First-principles data

diamond cubic Si (Fd-3m), Sn on Si's site next to interstitial C, net spin 1 μB at charge +1 and 0 μB at charge 0 / HSE06 (remark: such barriers missed their lab check, and real ones can be far lower) / activation barrier for capture of an electron at charge +1, Marcus model 1.21 eV / classical barrier for hole capture at charge state 0 (configuration-coordinate diagram) 0.14 eV / E_b (Marcus), hole capture, q = 0 0.11 eV
cubic boron arsenide, H interstitial defect, M_tot = 1 μ_B at q = 0, M_tot = 0 μ_B at q = -1, metastable state at q = 0 / r2SCAN (remark: from an extrapolated curve; such barriers missed their lab check, and real ones can be far lower) / activation barrier for capture of an electron at charge 0, Marcus model 0.34 eV / classical barrier for hole capture at charge state -1 (configuration-coordinate diagram) 0.11 eV / E_b (Marcus), hole capture, q = -1 0.01 eV
wurtzite aluminum nitride, pair made of a vacant Al site and Al-site Si, overall spin moment 2 μB when the defect charge is 0, 1 μB when it is -1 / r2SCAN (remark: such barriers missed their lab check, and real ones can be far lower) / E_b (Marcus), hole capture, q = -1 0.49 eV
beta-gallium(III) oxide, pair made of a vacant O site and O-site C, on O bonded to 3 Ga at 1.91 Å on average and O bonded to 4 Ga at 2.01 Å on average, magnetization 0 μB per cell at charge 0 and 1 μB per cell at charge -1 / DD-r2SCAN (remark: one charge is never the lowest (negative U); one vibration describes it poorly; the host also self-traps holes; from an extrapolated curve; such barriers missed their lab check, and real ones can be far lower) / E_b (Marcus), hole capture, q = -1 0.46 eV
4H-SiC (P63mc), interstitial C next to interstitial C, net spin 0 μB at charge +2 and 1 μB at charge +1 / HISS (remark: such barriers missed their lab check, and real ones can be far lower) / activation barrier for capture of an electron at charge +2, Marcus model 2.32 eV / classical barrier for hole capture at charge state +1 (configuration-coordinate diagram) 0.01 eV / E_b (Marcus), hole capture, q = +1 0.02 eV
cubic yttria, O self-interstitial, overall spin moment 1 μB when the defect charge is -1, 0 μB when it is -2 / DD-r2SCAN (remark: one charge is never the lowest (negative U); the host also self-traps holes; such barriers missed their lab check, and real ones can be far lower) / E_b (Marcus), hole capture, q = -2 0.11 eV
β-silicon nitride, pair made of a Si-on-N antisite and Si-site Mg, at the N site with 3 Si neighbors (average distance 1.73 Å), spin moment 0 μB in the +1 charge state and 1 μB in the 0 charge state / HISS (remark: such barriers missed their lab check, and real ones can be far lower) / activation barrier for capture of an electron at charge +1, Marcus model 1.04 eV / classical barrier for hole capture at charge state 0 (configuration-coordinate diagram) 2.08 eV / E_b (Marcus), hole capture, q = 0 1.38 eV
carbon (C) (Fd-3m, No. 227), substitutional Ag impurity, overall spin moment 2 μB when the defect charge is -1, 1 μB when it is -2 / HISS (remark: the spin is unsure; such barriers missed their lab check, and real ones can be far lower) / activation barrier for capture of an electron at charge -1, Marcus model 2.16 eV
monoclinic ZrO2 (P21/c), Pt on Zr's site, net spin 1 μB at charge -1 and 0 μB at charge -2, in a metastable form at charge -1 / HISS (remark: one charge is never the lowest (negative U); the host also self-traps holes; such barriers missed their lab check, and real ones can be far lower) / E_b (Marcus), hole capture, q = -2 0.70 eV
ZB gallium arsenide, Ga-site Ir, overall spin moment 1 μB when the defect charge is +1, 2 μB when it is 0 / r2SCAN (remark: the spin is unsure; such barriers missed their lab check, and real ones can be far lower) / activation barrier for capture of an electron at charge +1, Marcus model 0.37 eV / E_b (Marcus), hole capture, q = 0 0.21 eV
alpha-aluminum oxide, pair made of a H interstitial defect and O-site C, overall spin moment 1 μB when the defect charge is 0, 0 μB when it is -1 / HISS (remark: such barriers missed their lab check, and real ones can be far lower) / activation barrier for capture of an electron at charge 0, Marcus model 1.77 eV / E_b (Marcus), hole capture, q = -1 1.02 eV
wurtzite gallium nitride (P63mc, No. 186), pair made of a F interstitial defect and a vacant Ga site, overall spin moment 2 μB when the defect charge is 0, 1 μB when it is -1 / HISS (remark: the same atoms are lower as another defect; the spin is unsure; such barriers missed their lab check, and real ones can be far lower) / activation barrier for capture of an electron at charge 0, Marcus model 0.56 eV / E_b (Marcus), hole capture, q = -1 0.56 eV
baddeleyite-type hafnia, pair made of Hf-site La and O-site C, O sublattice position coordinated by 3 Hf atoms, mean separation 2.08 Å, total spin magnetization 1 μB (charge state +2), 2 μB (charge state +1), metastable state of the +2 defect / DD-r2SCAN (remark: it has rearranged away from the named sites; one charge is never the lowest (negative U); such barriers missed their lab check, and real ones can be far lower) / activation barrier for capture of an electron at charge +2, Marcus model 0.99 eV
fluorite calcium fluoride, vacant Ca site, overall spin moment 0 μB when the defect charge is 0, 1 μB when it is -1 / HISS (remark: a lower electronic state was found; other motions may carry the capture; one vibration describes it poorly; such barriers missed their lab check, and real ones can be far lower) / activation barrier for capture of an electron at charge 0, Marcus model 0.61 eV
magnesium oxide (MgO) (Fm-3m, No. 225), vacant Mg site, overall spin moment 1 μB when the defect charge is -1, 0 μB when it is -2 / HISS (remark: the carrier changes its orbital on the way; such barriers missed their lab check, and real ones can be far lower) / E_b (Marcus), hole capture, q = -2 0.00 eV
HfZrO4 (Pc), Si on Hf's site, net spin 1 μB at charge +1 and 0 μB at charge 0 / HSE06 (remark: it has rearranged away from the named sites; from an extrapolated curve; such barriers missed their lab check, and real ones can be far lower) / activation barrier for capture of an electron at charge +1, Marcus model 1.65 eV
rutile (titanium dioxide), Ti-site Hg, M_tot = 0 μ_B at q = 0, M_tot = 1 μ_B at q = -1, metastable state at q = -1 / HSE06 (remark: one charge is never the lowest (negative U); the carrier moves to other atoms on the way, and a lower barrier may exist; depends on the cell's size; from an extrapolated curve; such barriers missed their lab check, and real ones can be far lower) / activation barrier for capture of an electron at charge 0, Marcus model 0.08 eV